Calculated properties

clean diamond(100) in the symmetric-dimer (2×1) structure, C atom (in C5H7O2; bonded to H and 2 C, and to C of the surface) of reacted acetylacetone (enol) (split into C5H7O2 (on C) and H (on C)), areal coverage of 0.99 per square nanometer
functional: r2SCAN ΔSCF on r2SCAN+rVV10 geometries
remark: other products may be lower
BE(C 1s) relative to E_vac of the surface prior to adsorption (single-line experimental calibration): 290.42 eV
ΔEB(C 1s) relative to the substrate line: -0.53 eV
C 1s initial-state shift vs. the substrate line: -1.00 eV
final-state component of the C 1s CLS (referenced to the substrate line): 0.47 eV

4H-SiC, Fe_C, 4H, C(k) site, charge +1, 1 unpaired electron, Fe off-centre, akin to an interstitial–vacancy pair, carrier scattering omitted, 1×10²⁰ /cm³
functional: HSE06 (partly with r2SCAN force constants) + T-matrix and Boltzmann transport
remark: the same calculation in r2SCAN missed its lab check on dopants that give free carriers; the defect's scattering is probably a little low; leaves out scattering by the defect's spin or reorientation; from a small supercell, whose images affect the defect strongly
average rate of phonon scattering by defects at 2 THz: 0.77 ns⁻¹
average rate of phonon scattering by defects at 3 THz: 8.2 ns⁻¹
average rate of phonon scattering by defects at 4 THz: 240 ns⁻¹
average rate of phonon scattering by defects at 6 THz: 190 ns⁻¹
average rate of phonon scattering by defects at 8 THz: 170 ns⁻¹
average rate of phonon scattering by defects at 12 THz: 150 ns⁻¹

adsorbed Sn monomer at a type-B step (triangular microfacet) on Ti(0001)
functional: PBEsol
remark: the same calculation in r2SCAN+rVV10 missed its lab check on barriers; the adatom is metastable, as it's lower once it enters or rearranges the surface; the program warned about an electronic state
Ed on the upper terrace (hop mechanism): 0.131 eV
ESB for a descending hop (descent transition state relative to terrace transition state): 1.003 eV
Ehrlich-Schwoebel (ES) barrier, exchange mechanism, as descent saddle minus terrace saddle: 0.002 eV

a-SiO2 terminated by OSi(CH3)3 (2.1 nm⁻²) and OH (2.1 nm⁻²), O atom (in C11H20O2; bonded to H and C; donating an H bond to O) of reacted 2,2,6,6-tetramethyl-3,5-heptanedione (enol) (turned into C12H23O2 (with CH3 from the slab, on Si)), areal coverage of 0.69 per square nanometer
functional: PBEsol ΔSCF on r2SCAN+rVV10 geometries
remark: not checked against measurements; one small patch, and a learned potential made the glass; the surface is metastable, as it has a lower form; other products may be lower
core-level O 1s binding-energy shift (relative to O bonded to H and C in gaseous Hthd): -0.96 eV

ordered Hf0.5Zr0.5O2 in Pc, La_Hf–Y_Hf complex, ordered alloy, lowest-energy configuration for each charge state
functional: DD-r2SCAN
remark: not checked against measurements
lowest eigenvalue of the elastic dipole tensor in charge state 0 (positive for lattice expansion): 24.7 eV
intermediate principal elastic dipole component, charge 0 (sign convention: positive = expansive): 28.0 eV
largest principal value of the elastic dipole tensor in charge state 0 (positive for lattice expansion): 32.5 eV

formation of surface-bound methylcyclopentadienyl and SiCl from adsorbed cyclo[C(CH3)(SiCl)CHCHCHCH] on the Si termination of PtSi(011) (lattice constants b < a < c)
functional: harmonic transition-state theory on rev-vdW-DF2
remark: this method missed its lab check on barriers
log10 of the reverse rate constant in s⁻¹ at 300 °C, per site at unit coverages: 7.9

surface reaction RuH2(PF3)4_ads → RuH2(PF3)3_ads + PF3_ads on Ru(0001) with an O precoverage of 7.5 × 10¹⁴ atoms/cm², supercell area of 1.59 nm²
functional: rev-vdW-DF2
remark: an earlier saddle may be higher; further bonds break past the saddle
d(Ru–P) at the transition state for the bond being cleaved: 3.62 Å
modulus of the imaginary harmonic frequency of the transition structure on a rigid slab: 26 cm^-1
total net Bader charge of the adsorbed species in the TS geometry: -0.15 e
ZPE correction to the forward barrier: 0.02 eV

gas-phase conversion of Sn(CH3)2(OH)2 to Sn(CH3)(OH)3 via protonolysis by H2O with release of CH4
functional: ωB97M-V//ωB97X-D3(BJ)
remark: this method missed its lab check on activation energies
ΔH‡(298 K) relative to separated reactants on the singlet surface: 123.8 kJ/mol

bare TiN(100), O atom (in C4H10O3P; bonded to P, and to Ti of the surface; one of 2 alike) of reacted BuPO3H2 (split into C4H10O3P (on Ti) and H (on Ti)), coverage 0.56 per nm²
functional: PBEsol ΔSCF on r2SCAN+rVV10 geometries
remark: not checked against measurements; other products may be lower
core-level O 1s binding-energy shift (relative to O bonded to P in gaseous BuPO3H2, after adding the adsorbate-free surface's work function): -2.44 eV

gaseous GaEt3, name: triethylgallium (TEGa)
functional: binary-encounter-Bethe (BEB) theory on Hartree-Fock orbitals with an ωB97M-V threshold
remark: this method missed its lab check
maximum total electron-impact ionization cross section: 20.3 Å²

hydroxyl-covered monoclinic HfO2(-111) with OH densities of 2.3 nm⁻² (terminal) and 2.3 nm⁻² (bridging), adsorbed product of the step O-H* + VOCl3 → O-VOCl2* + HCl, areal coverage of 0.76 per square nanometer
functional: r2SCAN on r2SCAN+rVV10 geometries
remark: the product may have lower forms
adsorbate-induced vacuum level shift relative to the adsorbate-free surface: 0.59 eV

Mo(110) precovered with 14.3 Al per nm², with adsorbed Mo(N(CH3)2)4, supercell area of 1.75 nm²
functional: optB88-vdW//rev-vdW-DF2
remark: the same calculation in rev-vdW-DF2 missed its lab check on clean surfaces; an adsorbed state may be short-lived; it binds differently on the clean surface
adsorption energy relative to that on the clean surface (positive = destabilized): 2.84 eV

diamond cubic Si in Fd-3m, Se on Si's site next to interstitial Cl, net spin 0 μB at charge +1 and 1 μB at charge 0
functional: HISS
remark: it has rearranged away from the named sites; depends on the cell's size; this method missed its lab check
(+1/0) level relative to the valence band maximum: 1.36 eV
(+1/0) level's depth below the conduction band minimum: 0.06 eV

surface step MoF2* + H* ⟶ MoF* + HF* on Mo5Si3(110) terminated by Si
functional: rev-vdW-DF2
remark: this method missed its lab check; the saddle is only one stage's, and another may be higher; DFT didn't follow the whole path
activation energy relative to the separately adsorbed reactants: 1.19 eV

reaction Ru(Me-amd)2(CO)* → Ru(Me-amd)(CO)* + Me-amd* on Al/Ru-terminated RuAl(110), Me-amd: N,N'-dimethylacetamidinate
functional: rev-vdW-DF2
d(Ru–N) at the transition state for the bond being cleaved: 2.97 Å
modulus of the imaginary harmonic frequency of the transition structure on a rigid slab: 126 cm^-1
total net Bader charge of the adsorbed species in the TS geometry: -1.58 e
ZPE correction to the forward barrier: -0.05 eV

amorphous SiBCN network in which 8% of the atoms are hydrogen (simulation cell Si28B24N54C8H10), reaction B-C + CH3OH → B-OCH3 + H-C of one molecule with one B-C bond, at one 1.53 Å bond picked for a low transition state, with the attacked B bonded to 2 N and 1 C, and the leaving C to 2 B and 2 Si at angles of 86°, 113° and 129° to the bond, at the transition state
functional: r2SCAN+rVV10
remark: the glass is a bond-switching model
wavenumber of the imaginary mode with the remaining glass immobilised: 1303 cm^-1
d(B–C) between the attacked and leaving atoms: 1.65 Å
distance between the attacked B and the O of the molecule: 1.62 Å
distance between the O of the molecule and the transferred H: 1.23 Å
internuclear distance r from the migrating H to the leaving-group C: 1.44 Å